First-principles data

Q: What does GGA-PBEsol give for YScInN3 [I4mm]?
A: The energy of formation is -1.22 eV per atom.